{"formula": "BaTiO₃", "sg": "P4mm", "case": "tetragonal perovskite structure, in shear on (010) along [100], other stresses relaxed", "xc": "DFT (PBEsol)", "remark": "in r2SCAN the structure is unstable, or nearly so, even before it's strained", "true (Cauchy) shear stress when sheared by 21% [GPa]": 24.8, "true (Cauchy) shear stress when sheared by 24.5% [GPa]": 26.7, "true (Cauchy) shear stress when sheared by 25.4% [GPa]": 26.5, "true (Cauchy) shear stress when sheared by 25.8% [GPa]": 17.8, "true (Cauchy) shear stress when sheared by 26.2% [GPa]": 17.8, "true (Cauchy) shear stress when sheared by 28% [GPa]": 17.4}
{"formula": "SiC", "sg": "P6₃mc", "case": "polytype 4H, shear plane (112̄0), shear direction [0001], other σij = 0", "xc": "RPBE", "true (Cauchy) shear stress when sheared by 1.4% [GPa]": 2.18, "true (Cauchy) shear stress when sheared by 3.5% [GPa]": 5.45, "true (Cauchy) shear stress when sheared by 7% [GPa]": 10.8, "true (Cauchy) shear stress when sheared by 10.5% [GPa]": 16.0, "true (Cauchy) shear stress when sheared by 14% [GPa]": 20.9, "true (Cauchy) shear stress when sheared by 17.5% [GPa]": 25.4}
{"formula": "RuAl", "sg": "Pm3̄m", "case": "sheared along [11̄0] on (110), cell otherwise free to relax", "xc": "DFT (PBEsol)", "true (Cauchy) shear stress when sheared by 1.4% [GPa]": 1.21, "true (Cauchy) shear stress when sheared by 3.5% [GPa]": 3.05, "true (Cauchy) shear stress when sheared by 7% [GPa]": 6.14, "true (Cauchy) shear stress when sheared by 10.5% [GPa]": 9.27, "true (Cauchy) shear stress when sheared by 14% [GPa]": 12.3, "true (Cauchy) shear stress when sheared by 17.5% [GPa]": 15.0}
{"formula": "C", "sg": "Fd-3m", "case": "in shear on (001) along [110], other stresses relaxed", "xc": "RPBE", "true (Cauchy) shear stress when sheared by 1.4% [GPa]": 7.63, "true (Cauchy) shear stress when sheared by 3.5% [GPa]": 19.0, "true (Cauchy) shear stress when sheared by 7% [GPa]": 37.3, "true (Cauchy) shear stress when sheared by 10.5% [GPa]": 54.4, "true (Cauchy) shear stress when sheared by 14% [GPa]": 69.4, "true (Cauchy) shear stress when sheared by 17.5% [GPa]": 81.2}
{"formula": "Au", "sg": "Fm-3m", "case": "in shear on (001) along [110], other stresses relaxed", "xc": "DFT (PBEsol)", "true (Cauchy) shear stress when sheared by 1.4% [GPa]": 0.46, "true (Cauchy) shear stress when sheared by 3.5% [GPa]": 1.13, "true (Cauchy) shear stress when sheared by 7% [GPa]": 1.94}
{"formula": "BAs", "sg": "F4̄3m", "case": "sheared along [1̄1̄2] on (111), cell otherwise free to relax", "xc": "DFT (PBEsol)", "true (Cauchy) shear stress when sheared by 1.4% [GPa]": 1.64, "true (Cauchy) shear stress when sheared by 3.5% [GPa]": 4.19, "true (Cauchy) shear stress when sheared by 7% [GPa]": 8.65, "true (Cauchy) shear stress when sheared by 10.5% [GPa]": 13.3, "true (Cauchy) shear stress when sheared by 14% [GPa]": 17.8, "true (Cauchy) shear stress when sheared by 17.5% [GPa]": 22.1}
{"formula": "Mo", "sg": "Im-3m", "case": "in shear on (110) along [001], other stresses relaxed", "xc": "DFT (PBEsol)", "true (Cauchy) shear stress when sheared by 21% [GPa]": 18.8, "true (Cauchy) shear stress when sheared by 24.5% [GPa]": 20.7, "true (Cauchy) shear stress when sheared by 28% [GPa]": 22.1, "true (Cauchy) shear stress when sheared by 31.5% [GPa]": 22.6, "true (Cauchy) shear stress when sheared by 33.2% [GPa]": 22.3, "true (Cauchy) shear stress when sheared by 35% [GPa]": 21.5}
{"formula": "NiSi", "sg": "Pnma", "case": "MnP-type, b < a < c, (100)[010] shear, all other stress components relaxed", "xc": "DFT (PBEsol)", "remark": "not well converged with the k-mesh, so an early peak may not be real", "true (Cauchy) shear stress when sheared by 11.4% [GPa]": 12.8, "true (Cauchy) shear stress when sheared by 11.7% [GPa]": 12.7, "true (Cauchy) shear stress when sheared by 12.2% [GPa]": 12.8, "true (Cauchy) shear stress when sheared by 14% [GPa]": 13.7}
{"formula": "Ta", "sg": "Im-3m", "case": "under a constant hydrostatic tension of 2 GPa, in shear on (112) along [-1-11], other stresses relaxed, stress and strain counted from the hydrostatic state", "xc": "RPBE", "true (Cauchy) shear stress when sheared by 1.4% [GPa]": 0.70, "true (Cauchy) shear stress when sheared by 3.5% [GPa]": 1.77, "true (Cauchy) shear stress when sheared by 7% [GPa]": 3.45, "true (Cauchy) shear stress when sheared by 10.5% [GPa]": 4.73, "true (Cauchy) shear stress when sheared by 14% [GPa]": 5.40}
{"formula": "Si", "sg": "Fd3̄m", "case": "periodically ordered alloy containing 1 In_Si per 16 Si lattice sites, neutral Si₁₅In supercell, space group F4̄3m, (111)[112̄] shear, all other stress components relaxed", "xc": "DFT (r2SCAN)", "true (Cauchy) shear stress when sheared by 42% [GPa]": 7.15}
{"formula": "InP", "sg": "F4̄3m", "case": "sheared along [001] on (110), cell otherwise free to relax", "xc": "DFT (PBEsol)", "true (Cauchy) shear stress when sheared by 1.4% [GPa]": 0.60, "true (Cauchy) shear stress when sheared by 3.5% [GPa]": 1.51, "true (Cauchy) shear stress when sheared by 7% [GPa]": 3.00, "true (Cauchy) shear stress when sheared by 10.5% [GPa]": 4.52, "true (Cauchy) shear stress when sheared by 14% [GPa]": 6.02, "true (Cauchy) shear stress when sheared by 17.5% [GPa]": 7.46}
{"formula": "AlN", "sg": "P6₃mc", "case": "periodically ordered alloy containing 1 B_Al per 6 Al lattice sites, wurtzite-type, uncharged Al₅BN₆ cell in space group P31m, under pure shear stress along [1̄21̄0] on (101̄0), remaining stresses relaxed", "xc": "RPBE", "true (Cauchy) shear stress when sheared by 1.4% [GPa]": 1.87, "true (Cauchy) shear stress when sheared by 3.5% [GPa]": 4.64, "true (Cauchy) shear stress when sheared by 7% [GPa]": 8.98, "true (Cauchy) shear stress when sheared by 10.5% [GPa]": 12.8, "true (Cauchy) shear stress when sheared by 14% [GPa]": 15.9, "true (Cauchy) shear stress when sheared by 17.5% [GPa]": 18.0}
{"formula": "TiN", "sg": "Fm3̄m", "case": "sheared along [001] on (110), cell otherwise free to relax", "xc": "DFT (r2SCAN)", "true (Cauchy) shear stress when sheared by 1.4% [GPa]": 2.58, "true (Cauchy) shear stress when sheared by 3.5% [GPa]": 6.41, "true (Cauchy) shear stress when sheared by 7% [GPa]": 12.7, "true (Cauchy) shear stress when sheared by 10.5% [GPa]": 19.0, "true (Cauchy) shear stress when sheared by 14% [GPa]": 25.5, "true (Cauchy) shear stress when sheared by 17.5% [GPa]": 32.2}
{"formula": "Nb", "sg": "Im3̄m", "case": "sheared along [11̄1] on (110), cell otherwise free to relax", "xc": "DFT (PBEsol)", "true (Cauchy) shear stress when sheared by 1.4% [GPa]": 0.50, "true (Cauchy) shear stress when sheared by 2.4% [GPa]": 0.73, "true (Cauchy) shear stress when sheared by 3% [GPa]": 0.79, "true (Cauchy) shear stress when sheared by 3.5% [GPa]": 0.83, "true (Cauchy) shear stress when sheared by 5.2% [GPa]": 1.42, "true (Cauchy) shear stress when sheared by 7% [GPa]": 2.25}
{"formula": "SiO2", "sg": "P3121", "case": "α-quartz structure, in shear on (0001) along [-12-10], other stresses relaxed", "xc": "DFT (r2SCAN)", "remark": "the indices depend on the axes' setting, which may be turned 180° about c from the usual one", "true (Cauchy) shear stress when sheared by 1.4% [GPa]": 0.74, "true (Cauchy) shear stress when sheared by 3.5% [GPa]": 1.78, "true (Cauchy) shear stress when sheared by 7% [GPa]": 3.48, "true (Cauchy) shear stress when sheared by 10.5% [GPa]": 5.27}
{"formula": "ZrB₂", "sg": "P6/mmm", "case": "AlB₂-type crystal, [1̄1̄23] shear loading on (112̄2), cell otherwise free to relax", "xc": "RPBE", "true (Cauchy) shear stress when sheared by 21% [GPa]": 32.7, "true (Cauchy) shear stress when sheared by 24.5% [GPa]": 35.9, "true (Cauchy) shear stress when sheared by 28% [GPa]": 38.0, "true (Cauchy) shear stress when sheared by 31.5% [GPa]": 38.6, "true (Cauchy) shear stress when sheared by 35% [GPa]": 38.3, "true (Cauchy) shear stress when sheared by 38.5% [GPa]": 37.8}
{"formula": "Pt", "sg": "Fm3̄m", "case": "sheared along [11̄0] on (111), cell otherwise free to relax", "xc": "DFT (PBEsol)", "remark": "sensitive to the electronic smearing", "true (Cauchy) shear stress when sheared by 1.4% [GPa]": 0.79, "true (Cauchy) shear stress when sheared by 3.5% [GPa]": 1.72, "true (Cauchy) shear stress when sheared by 4.4% [GPa]": 1.95, "true (Cauchy) shear stress when sheared by 5.2% [GPa]": 2.06, "true (Cauchy) shear stress when sheared by 5.6% [GPa]": 2.06, "true (Cauchy) shear stress when sheared by 6.1% [GPa]": 2.05}
{"formula": "Al", "sg": "Fm3̄m", "case": "(111)[112̄] shear at a constant hydrostatic pressure of 8 GPa, other stress components relaxed, stress and strain relative to the hydrostatic state", "xc": "RPBE", "remark": "past the first instability in r2SCAN", "true (Cauchy) shear stress when sheared by 17.5% [GPa]": 4.29, "true (Cauchy) shear stress when sheared by 19% [GPa]": 4.34, "true (Cauchy) shear stress when sheared by 21% [GPa]": 4.26, "true (Cauchy) shear stress when sheared by 24.5% [GPa]": 3.78}
{"formula": "Ir", "sg": "Fm3̄m", "case": "sheared along [001] on (110), cell otherwise free to relax", "xc": "DFT (r2SCAN)", "remark": "past the first instability in r2SCAN", "true (Cauchy) shear stress when sheared by 14% [GPa]": 33.9, "true (Cauchy) shear stress when sheared by 17.5% [GPa]": 38.0, "true (Cauchy) shear stress when sheared by 21% [GPa]": 40.1, "true (Cauchy) shear stress when sheared by 24.5% [GPa]": 40.6, "true (Cauchy) shear stress when sheared by 26.2% [GPa]": 40.0, "true (Cauchy) shear stress when sheared by 28% [GPa]": 38.5}
{"formula": "WSi₂", "sg": "I4/mmm", "case": "C11b structure, (110)[11̄1] shear superimposed on a constant hydrostatic tensile stress of 2 GPa, other stress components relaxed, stress and strain relative to the hydrostatic state", "xc": "DFT (r2SCAN)", "true (Cauchy) shear stress when sheared by 21% [GPa]": 29.3, "true (Cauchy) shear stress when sheared by 24.5% [GPa]": 29.9, "true (Cauchy) shear stress when sheared by 28% [GPa]": 29.0}
{"formula": "Al₂O₃", "sg": "R3̄c", "case": "corundum phase, relaxed shear deformation on the (0001) plane in the [1̄100] direction", "xc": "RPBE", "true (Cauchy) shear stress when sheared by 1.4% [GPa]": 1.68, "true (Cauchy) shear stress when sheared by 3.5% [GPa]": 4.19, "true (Cauchy) shear stress when sheared by 7% [GPa]": 8.25, "true (Cauchy) shear stress when sheared by 10.5% [GPa]": 11.9, "true (Cauchy) shear stress when sheared by 14% [GPa]": 14.9, "true (Cauchy) shear stress when sheared by 17.5% [GPa]": 16.9}
{"formula": "GaN", "sg": "P6₃mc", "case": "wurtzite, (101̄0)[1̄21̄0] shear, all other stress components relaxed", "xc": "DFT (PBEsol)", "true (Cauchy) shear stress when sheared by 21% [GPa]": 17.8, "true (Cauchy) shear stress when sheared by 24.5% [GPa]": 18.9, "true (Cauchy) shear stress when sheared by 28% [GPa]": 19.2, "true (Cauchy) shear stress when sheared by 31.5% [GPa]": 18.5}
{"formula": "TiSi₂", "sg": "Fddd", "case": "C54, lattice parameters b < a < c, pure shear stress on (001) in the [010] direction", "xc": "DFT (r2SCAN)", "remark": "past the first instability in r2SCAN", "true (Cauchy) shear stress when sheared by 24.5% [GPa]": 22.4, "true (Cauchy) shear stress when sheared by 28% [GPa]": 21.9}
{"formula": "NiAl", "sg": "Pm3̄m", "case": "sheared along [1̄1̄1] on (112), cell otherwise free to relax", "xc": "DFT (r2SCAN)", "true (Cauchy) shear stress when sheared by 21% [GPa]": 6.28, "true (Cauchy) shear stress when sheared by 24.5% [GPa]": 6.91, "true (Cauchy) shear stress when sheared by 28% [GPa]": 7.29, "true (Cauchy) shear stress when sheared by 31.5% [GPa]": 7.91, "true (Cauchy) shear stress when sheared by 35% [GPa]": 8.11, "true (Cauchy) shear stress when sheared by 38.5% [GPa]": 8.38}
{"formula": "HfO₂", "sg": "P2₁/c", "case": "baddeleyite form, lattice parameters a < b < c, monoclinic angle β = 100°, under (101)[010] shear stress only", "xc": "DFT (PBEsol)", "true (Cauchy) shear stress when sheared by 18.4% [GPa]": 13.0}
{"formula": "CaF2", "sg": "Fm-3m", "case": "fluorite-type structure, in shear on (111) along [11-2], other stresses relaxed", "xc": "DFT (r2SCAN)", "remark": "past the first instability in r2SCAN", "true (Cauchy) shear stress when sheared by 17.5% [GPa]": 8.29, "true (Cauchy) shear stress when sheared by 21% [GPa]": 9.51, "true (Cauchy) shear stress when sheared by 24.5% [GPa]": 10.1, "true (Cauchy) shear stress when sheared by 25.4% [GPa]": 10.0, "true (Cauchy) shear stress when sheared by 26.2% [GPa]": 9.92, "true (Cauchy) shear stress when sheared by 27.1% [GPa]": 9.87}
{"formula": "GaAs", "sg": "F4̄3m", "case": "periodically ordered alloy containing 1 Al_Ga per 4 Ga lattice sites, neutral Ga₃AlAs₄ supercell, space group P4̄3m, (111)[112̄] shear, all other stress components relaxed", "xc": "RPBE", "true (Cauchy) shear stress when sheared by 21% [GPa]": 4.65, "true (Cauchy) shear stress when sheared by 24.5% [GPa]": 5.02, "true (Cauchy) shear stress when sheared by 28% [GPa]": 5.23, "true (Cauchy) shear stress when sheared by 31.5% [GPa]": 5.33, "true (Cauchy) shear stress when sheared by 35% [GPa]": 5.29, "true (Cauchy) shear stress when sheared by 38.5% [GPa]": 5.17}
{"formula": "Ru", "sg": "P63/mmc", "case": "under a constant hydrostatic pressure of 8 GPa, in shear on (0001) along [1-100], other stresses relaxed, stress and strain counted from the hydrostatic state", "xc": "DFT (PBEsol)", "true (Cauchy) shear stress when sheared by 17.5% [GPa]": 10.9}
{"formula": "TaN", "sg": "Fm-3m", "case": "in shear on (001) along [110], other stresses relaxed", "xc": "RPBE", "remark": "in r2SCAN the structure is unstable, or nearly so, even before it's strained", "true (Cauchy) shear stress when sheared by 35% [GPa]": 21.4, "true (Cauchy) shear stress when sheared by 38.5% [GPa]": 23.1, "true (Cauchy) shear stress when sheared by 40.2% [GPa]": 23.1, "true (Cauchy) shear stress when sheared by 42% [GPa]": 20.7}
{"formula": "CoSi₂", "sg": "Fm3̄m", "case": "fluorite structure, (001)[110] shear, other stress components relaxed", "xc": "DFT (PBEsol)", "remark": "past the first instability in r2SCAN", "true (Cauchy) shear stress when sheared by 14% [GPa]": 10.1, "true (Cauchy) shear stress when sheared by 15.8% [GPa]": 10.5, "true (Cauchy) shear stress when sheared by 17.5% [GPa]": 11.8, "true (Cauchy) shear stress when sheared by 21% [GPa]": 15.4, "true (Cauchy) shear stress when sheared by 24.5% [GPa]": 19.0, "true (Cauchy) shear stress when sheared by 28% [GPa]": 22.2}
{"formula": "MgO", "sg": "Fm-3m", "case": "in shear on (111) along [-1-12], other stresses relaxed", "xc": "DFT (r2SCAN)", "remark": "past the first instability in r2SCAN", "true (Cauchy) shear stress when sheared by 17.5% [GPa]": 15.3, "true (Cauchy) shear stress when sheared by 21% [GPa]": 16.5, "true (Cauchy) shear stress when sheared by 24.5% [GPa]": 17.0, "true (Cauchy) shear stress when sheared by 28% [GPa]": 17.1, "true (Cauchy) shear stress when sheared by 31.5% [GPa]": 16.7, "true (Cauchy) shear stress when sheared by 35% [GPa]": 16.0}
{"formula": "Ni", "sg": "Fm3̄m", "case": "sheared along [100] on (001), cell otherwise free to relax", "xc": "DFT (r2SCAN)", "true (Cauchy) shear stress when sheared by 17.5% [GPa]": 7.33}